DFT results

Q: What does DFT-PBE give for Sc2Ni2Sn (space group P4/mbm)?
A: The ΔEf is -0.61 eV atom⁻¹.

Task: estimate the DFT-PBE result for a neutral Ga monovacancy (VGa) (site 3 of 3) in Ga3InN4 (space group Pm, monoclinic) (periodic cell with 32 atoms).
Answer: total spin moment per cell 3 μ_B and maximum site-projected spin moment 0.461 μ_B

Task: estimate the DFT-PBEsol result for a Br-for-S substitution (BrS) (site 1 of 2) in a sheet of Hf3S4Se2 (x_Br = 8.33%).
Answer: thickness d from the bottommost to the topmost atom 3.259 Å, mean dopant-site bond length (CN = 3) 2.803 Å and relative variation of the area per atom -0.017 %

Measurements on Ga2Y (P6/mmm) find a band gap of 0 eV (C32, a metal, no gap).
Q: What does DFT-PBEsol give for Ga2Y (space group P6/mmm, hexagonal)?
A: The calculated energy gap is 0.00 eV.